Computed values

Compound; Symmetry; Case; Method; Remark; Result
Ag₃Ca₄Rh(101̄0); R3̄m; slab thickness = 4.4 Å; r²SCAN; -; work function Φ 2.58 eV
KBr2; C2/m; (010) surface, 4.9 Å film; vdW-DF-cx; -; E_vac − E_CBM 3.77 eV
Ga3Al2As5; C2/m; -; LDA; doubtful: it includes the strain energy of another functional's geometry; ΔHf -0.14 eV/atom
BaCrO₄(100); Cmcm; slab thickness = 7.7 Å; LDA+U; doubtful: it includes the strain energy of another functional's geometry; surface energy 0.33 J/m^2
Ca₂Ge₄IrRh; Amm2; substitutional Zn impurity at the Ge site (next to 1 Ge, 2 Ir and 1 Rh), sublattice concentration 1/16; GGA-PBEsol; -; substitution energy 0.30 eV
Fe5Pt4Pd; P4/mmm; (110) surface, 3.8 Å film; GGA-PBEsol; doubtful; spin polarization around the Fermi energy -58.51 %
InS₄Sc₆; P2₁/m; -; r²SCAN; -; mean density of states in a window of roughly ±0.4 eV centred on EF 0.553 states/eV per atom
GaPd₆Sr₂; C2/m; -; r²SCAN; -; Debye temperature from elastic constants 251.9 K
MnTa; Pm3̄m; -; HISS; -; "mean density of states in a window of roughly ±0.2 eV centred on EF 0.159 states/eV per atom; Fermi velocity averaged over the Fermi surface 8.088 10⁵ m/s"
MgMo₂Si₂(100); P4/mbm; slab thickness = 9.9 Å; GGA-PBEsol; -; work function Φ 4.39 eV
AlTi₄(100); Imma; slab thickness = 8.8 Å; mBEEF; -; calculated electronic band gap 0.00 eV
Au₄HfSc; C2/m; -; GGA-PBEsol; -; lowest optical-branch frequency at the BZ center (negative for an imaginary mode) 74.62 cm-1
filled skutterudite P₁₂Ru₄Th; -; neutral vacant P site, periodic cell with 34 atoms; r²SCAN; -; "average outward displacement of the defect's nearest neighbors 0.033 Å; largest displacement of a host atom 0.175 Å"
Ga₄GeSr₂Zn₃; P4̄m2; neutral antisite Ge on the Zn sublattice (4-fold site), 30-atom supercell, referenced to the pure elements; PET-MAD-S 1.6 (machine-learned potential); -; formation enthalpy 0.09 eV
CaCo₂P₂(100); P4/nmm; slab thickness = 3.8 Å; r²SCAN; -; net spin moment 0.26 μB/atom
GaRhSr(100); P4/nmm; slab thickness = 13.1 Å; r²SCAN; -; work function Φ 2.93 eV